First-principles data

| compound | space group | method | atomic volume [A^3/atom] |
|---|---|---|---|
| Y$_2$BiO$_3$Br$_3$ | C2/m, monoclinic | DFT (r2SCAN) | 22.3 |